Computed values

DFT (PBEsol) gives the (10-10) face of intermetallic MgYNi2Ga2 (space group #164) (film thickness 7.2 Å) a surface energy per unit area of 1.59 J/m^2.
SOGGA gives a neutral P vacancy (site 1 of 2) in SnIn2GeP4 (space group Fmm2) (32-atom cell, from the pure elements) (remark: doubtful: it includes the strain energy of another functional's geometry) a defect formation enthalpy ΔH_f of 0.44 eV.
SevenNet-l3i5 (machine-learned potential) predicts that a Hg-for-Zn substitution (site 2 of 2) in intermetallic Sr4Pd5Zn3 (space group #187) (1-in-9 replacement) has a substitution energy E_sub of -0.14 eV.
HISS gives a B-for-C substitution in a sheet of LiCN4H2O (1-in-4 replacement) (remark: doubtful) an EA of 3.58 eV.
optB88-vdW predicts that the (110) face of intermetallic MgSc2Pd3 (space group #123) (film thickness 9.3 Å) has an electron work function of 3.99 eV.
GFN1-xTB (tight binding) gives SnSi5C2 (space group #25) (remark: doubtful: it relaxed to a cell whose proportions differ from the given one's by over 8%) an average volume per atom of 14.7 Å^3/atom.
DFT (PBEsol) gives a Hf-for-Ta substitution (12-fold site) in Ta3B2 (tantalum boride) (space group #127) (1-in-24 replacement) a substitution energy E_sub of 0.74 eV.
PBE0 predicts that a Sn-for-Ge substitution (site 2 of 5) in Ge5Si (space group #4) (1-in-20 replacement) has a calculated largest energy gap near the Fermi level of 1.088 eV and a calculated E_gap (HOMO-LUMO) of 1.088 eV.